Compound, System, Functional, Remark, "ΔE_seg, most stable site, referenced to the like site in bulk Al₃Sc (negative for binding) [eV]"
interstitial O at the Σ3 (112)[1-10] symmetric tilt grain boundary in L12 Al3Sc, 0.61 solute atoms per nm², r2SCAN meta-GGA, not checked against measurements, -1.22